DFT results

formula & case & functional & remark & Zn 2p3/2 relative binding energy (substrate line set to zero) [eV] \\
\hline
bare amorphous InGaZnO4 & surface Zn atom (bonded to 3 O, and to F of the adsorbate; 1.8 Å below the adsorbate-free surface's top heavy atom) beside intact adsorbed ClF3, coverage 0.86 per nm² & PBEsol ΔSCF on r2SCAN+rVV10 geometries & its lab check passed, but had no case like this; one small patch, and a learned potential made the glass; partly dissociated, with a bond stretched by over 18%; at best metastable, as a reacted form is lower & 0.49 \\
hydroxyl-terminated wurtzite ZnO(0001) with bridging OH at a surface density of 5.6 nm⁻² & surface Zn atom (bonded to 3 O, and to N of the adsorbate; 1.1 Å below the adsorbate-free surface's top heavy atom) beside the adsorbed product of the step O-H* + Zr(NMe2)4 → O-Zr(NMe2)3* + HNMe2, coverage 0.92 per nm² & HSE06 ΔSCF on r2SCAN+rVV10 geometries & its lab check passed, but had no case like this; the slab has an unscreened polarization field; the slab's own field lowers the top's lines by roughly 0.2 eV against the substrate's; the product may have lower forms & 0.21 \\